{"formula": "LaMo5", "sg": "P4/mmm", "xc": "DFT-r2SCAN", "remark": "without LO-TO splitting", "highest phonon wavenumber at q = 0 (without LO–TO splitting) [cm^-1]": 249}